Computed values

the reaction Mo((CH3)3CN)2(N(CH3)2)2* → Mo((CH3)3CN)2(N(CH3)2)* + N(CH3)2* on Mo(110) precovered with 9.1 O per nm², 1.75 nm² cell by harmonic transition-state theory on r2SCAN+rVV10//rev-vdW-DF2 (remark: the same calculation in rev-vdW-DF2 missed its lab check on clean surfaces' barriers; the layer rearranges into a higher form than its reference, and a lower one may exist; the saddle has no imaginary mode on a rigid slab; may be too fast, as any rise to the separated fragments isn't counted) => log10 k_fwd (s⁻¹) at 200 °C 10.2, log10 k_fwd (s⁻¹) at 300 °C 10.9, log10 k_fwd (s⁻¹) at 400 °C 11.3
the reaction MoBr* + H* → Mo* + HBr* on Mo/N-terminated β-Mo2N(001) by harmonic transition-state theory on RPBE//rev-vdW-DF2 (remark: the program warned about an electronic state; probably too high; no saddle, and the path may rise further) => log10(k_f/s⁻¹) at 200 °C, per site at unit coverages -14.7, log10(k_f/s⁻¹) at 300 °C, per site at unit coverages -9.6, log10(k_f/s⁻¹) at 400 °C, per site at unit coverages -6.0, log10 of the reverse rate constant in s⁻¹ at 300 °C, per site at unit coverages 12.2
CH3CH2C* → CH3CHC* + H* on the Si-terminated tetragonal MoSi2(112) surface by harmonic transition-state theory on rev-vdW-DF2 (remark: this method missed its lab check on barriers) => log10 k_fwd (s⁻¹) at 200 °C 2.4, log10 k_fwd (s⁻¹) at 300 °C 4.2, log10 k_fwd (s⁻¹) at 400 °C 5.5
adsorbate reaction NH* + O* ⟶ OH* + N* on the (0001) surface of ruthenium by harmonic transition-state theory on r2SCAN+rVV10//rev-vdW-DF2 (remark: the same calculation in rev-vdW-DF2 missed its lab check on barriers) => log10(k_f/s⁻¹) at 200 °C, per site at unit coverages -4.9, log10(k_f/s⁻¹) at 300 °C, per site at unit coverages -1.7, log10(k_f/s⁻¹) at 400 °C, per site at unit coverages 0.5, log10 of the reverse rate constant in s⁻¹ at 300 °C, per site at unit coverages 2.5
CH3CHO(ads) → CH3CO(ads) + H(ads) on Si-terminated CoSi2(111) by harmonic transition-state theory on r2SCAN+rVV10//rev-vdW-DF2 (remark: the same calculation in rev-vdW-DF2 missed its lab check on barriers) => log10 k_fwd (s⁻¹) at 200 °C 7.7, log10 k_fwd (s⁻¹) at 300 °C 8.6, log10 k_fwd (s⁻¹) at 400 °C 9.3, log10 of the reverse rate constant in s⁻¹ at 300 °C, per site at unit coverages 4.1, log10 of the reaction probability per gas-surface collision at 300 °C 0.0
dissociation of adsorbed CH3CH2CH2 into adsorbed CH3CHCH2 and H on W(110) by harmonic transition-state theory on optB88-vdW//rev-vdW-DF2 (remark: the same calculation in rev-vdW-DF2 missed its lab check on barriers) => log10 k_fwd (s⁻¹) at 200 °C 11.1, log10 k_fwd (s⁻¹) at 300 °C 11.4, log10 k_fwd (s⁻¹) at 400 °C 11.7, log10 of the reverse rate constant in s⁻¹ at 300 °C, per site at unit coverages 5.6
elementary step Al(C2H5)2* + TaI5* → Al(C2H5)2I* + TaI4* on Al-terminated Al3Ta(110) by harmonic transition-state theory on rev-vdW-DF2 (remark: this method missed its lab check on barriers; a lower minimum lies just before the saddle; further bonds break past the saddle) => log10(k_f/s⁻¹) at 200 °C, per site at unit coverages 13.0, log10(k_f/s⁻¹) at 300 °C, per site at unit coverages 13.1, log10(k_f/s⁻¹) at 400 °C, per site at unit coverages 13.1
CH3O(a) → HCHO(a) + H(a) on IrAl(110)-Al/Ir by harmonic transition-state theory on r2SCAN+rVV10//rev-vdW-DF2 (remark: the same calculation in rev-vdW-DF2 missed its lab check on barriers) => log10 k_fwd (s⁻¹) at 200 °C 4.5, log10 k_fwd (s⁻¹) at 300 °C 5.9, log10 k_fwd (s⁻¹) at 400 °C 6.9, log10 of the reverse rate constant in s⁻¹ at 300 °C, per site at unit coverages 4.7
the reaction IrF* → Ir* + F* on Ir(211) precovered with 5.5 H per nm², 1.09 nm² cell by harmonic transition-state theory on RPBE//rev-vdW-DF2 => log10 k_fwd (s⁻¹) at 200 °C 0.2, log10 k_fwd (s⁻¹) at 300 °C 2.3, log10 k_fwd (s⁻¹) at 400 °C 3.8, log10 of the reverse rate constant in s⁻¹ at 300 °C, per site at unit coverages 12.3
dissociation of adsorbed AlCl2 into adsorbed AlCl and Cl on Rh(211) by harmonic transition-state theory on rev-vdW-DF2 (remark: this method missed its lab check on barriers) => log10 k_fwd (s⁻¹) at 200 °C 12.2, log10 k_fwd (s⁻¹) at 300 °C 12.2, log10 k_fwd (s⁻¹) at 400 °C 12.3, log10 of the reverse rate constant in s⁻¹ at 300 °C, per site at unit coverages 8.5
Al(CH2CHCH2)Cl2(a) → Al(CH2CHCH2)Cl(a) + Cl(a) on NiAl(110)-Al/Ni by harmonic transition-state theory on optB88-vdW//rev-vdW-DF2 (remark: the same calculation in rev-vdW-DF2 missed its lab check on barriers) => log10 k_fwd (s⁻¹) at 200 °C 9.4, log10 k_fwd (s⁻¹) at 300 °C 10.0, log10 k_fwd (s⁻¹) at 400 °C 10.5, log10 of the reverse rate constant in s⁻¹ at 300 °C, per site at unit coverages 12.9, log10 of the reaction probability per gas-surface collision at 300 °C 0.0
the reaction P(CH3)2* → PCH3* + CH3* on Al-terminated θ-CuAl2(001) by harmonic transition-state theory on rev-vdW-DF2 (remark: this method missed its lab check on barriers) => log10 k_fwd (s⁻¹) at 200 °C -0.7, log10 k_fwd (s⁻¹) at 300 °C 1.8, log10 k_fwd (s⁻¹) at 400 °C 3.5, log10 of the reverse rate constant in s⁻¹ at 300 °C, per site at unit coverages -3.2
reaction Ti(N(CH3)2)4* → Ti(N(CH3)2)3* + N(CH3)2* on Si-terminated C54-TiSi2(111) precovered with 8.8 Cl per nm², surface cell area 1.82 nm² by harmonic transition-state theory on optB88-vdW//rev-vdW-DF2 (remark: the same calculation in rev-vdW-DF2 missed its lab check on clean surfaces' barriers; the surface itself rearranges; an adsorbed state may be short-lived; only a state on top of the layer, and a chemisorbed one may have been missed; the layer rearranges into a higher form than its reference, and a lower one may exist; may include a further rebuilding of the surface; only an estimate, as no saddle converged; may be too fast, as any rise to the separated fragments isn't counted) => log10 k_fwd (s⁻¹) at 200 °C 1.2, log10 k_fwd (s⁻¹) at 300 °C 2.5, log10 k_fwd (s⁻¹) at 400 °C 3.5
the reaction Al(CH3)3Cl* + TiCpCl2* → Ti(CH3)CpCl2* + Al(CH3)2Cl* on Al-terminated Al3Ti(110) by harmonic transition-state theory on r2SCAN+rVV10//rev-vdW-DF2 (remark: the same calculation in rev-vdW-DF2 missed its lab check on barriers; may include the slab's own magnetism; only an estimate, as no saddle converged) => log10(k_f/s⁻¹) at 200 °C, per site at unit coverages -3.6, log10(k_f/s⁻¹) at 300 °C, per site at unit coverages -0.5, log10(k_f/s⁻¹) at 400 °C, per site at unit coverages 1.7